DFT results

| Crystal | System | Functional | Remark | Result |
|---|---|---|---|---|
| InGaZnO4 in the amorphous state | In atom (bonded to 6 O; 3.05 Å from the defect) at interstitial H (charge +1; as a hydroxyl; nearest metals Zn at 2.4 Å, Ga at 2.5 Å, In at 2.8 Å, In at 2.9 Å and Zn at 2.9 Å) | HSE06 on r²SCAN geometries | such values missed their lab check, which had only other elements; a learned potential made the glass; includes a lasting rearrangement of the glass; the sign means little, as η is near 1 | quadrupole coupling constant C_Q of ¹¹⁵In -144 MHz |
| a-In–Ga–Zn–O with cation ratio In:Ga:Zn = 4:1:1 | In atom (bonded to 5 O; 3.75 Å from the defect) at interstitial H (charge -1; as H on metal; nearest metals In at 1.9 Å, In at 2.0 Å, Ga at 2.8 Å, In at 3.0 Å and In at 3.1 Å) | DFT (r2SCAN) | such values missed their lab check, which had only other elements; a learned potential made the glass; usually not the lowest form at this charge | quadrupole coupling constant C_Q of ¹¹⁵In 287 MHz; EFG asymmetry parameter η 0.79 |
| a-In–Ga–Zn–O with cation ratio In:Ga:Zn = 5:1:3 | In atom (bonded to 5 O; 3.54 Å from the defect) at interstitial H (charge -1; as a hydroxyl; nearest metals Zn at 2.4 Å, Zn at 2.5 Å, In at 2.5 Å, In at 2.9 Å and In at 3.3 Å) | LAK on r²SCAN geometries | such values missed their lab check, which had only other elements; a learned potential made the glass; it may ionize in a larger cell; metals trap two of the electrons, and in HSE06 such forms are almost never as stable as charge +1; includes a lasting rearrangement of the glass | quadrupole coupling constant C_Q of ¹¹⁵In 214 MHz |
| amorphous In-Ga-Zn oxide (In:Ga:Zn = 3:1:1) | In atom (bonded to 5 O; 2.23 Å from the defect) at an O vacancy (charge +2; the missing O was bonded to 3 In; nearest metals In at 2.2 Å, In at 2.2 Å, In at 2.7 Å, In at 3.4 Å and In at 3.6 Å) | LAK on r²SCAN geometries | such values missed their lab check, which had only other elements; a learned potential made the glass; includes a lasting rearrangement of the glass; the sign means little, as η is near 1 | quadrupole coupling constant C_Q of ¹¹⁵In -239 MHz |
| amorphous InGaO_x (In/Ga = 3/1) | In atom (neighbours O at 2.06, 2.11, 2.16, 2.25 and 2.32 Å; H at 1.89 Å; nearest metal In at 3.26 Å; 1.89 Å from the defect) at interstitial H (charge -1; as H on metal; nearest metals In at 1.9 Å, In at 2.0 Å, Ga at 3.0 Å, In at 3.1 Å and In at 3.4 Å) | LAK on r²SCAN geometries | such values missed their lab check, which had only other elements; a learned potential made the glass; usually not the lowest form at this charge; includes a lasting rearrangement of the glass | quadrupole coupling constant C_Q of ¹¹⁵In 185 MHz; EFG asymmetry parameter η 0.45 |
| In2O3 in the amorphous state | In atom (bonded to 5 O; 3.94 Å from the defect) at interstitial H (charge -1; as a hydroxyl; nearest metals In at 2.5 Å, In at 2.5 Å, In at 2.6 Å, In at 2.8 Å and In at 2.8 Å) | LAK on r²SCAN geometries | such values missed their lab check, which had only other elements; a learned potential made the glass; it may ionize in a larger cell; metals trap two of the electrons, and in HSE06 such forms are almost never as stable as charge +1; includes a lasting rearrangement of the glass | quadrupole coupling constant C_Q of ¹¹⁵In -134 MHz |
| a-In–Ga–Zn–O with cation ratio In:Ga:Zn = 5:1:6 | In atom (bonded to 6 O; 2.59 Å from the defect) at an O vacancy holding two H (charge +2; as one H on metal and a hydroxyl; the missing O was bonded to 2 In and 1 Ga; nearest metals Ga at 1.7 Å, In at 2.1 Å, Zn at 3.2 Å, In at 3.3 Å and Zn at 3.4 Å) | HSE06 on r²SCAN geometries | such values missed their lab check, which had only other elements; a learned potential made the glass | quadrupole coupling constant C_Q of ¹¹⁵In -184 MHz |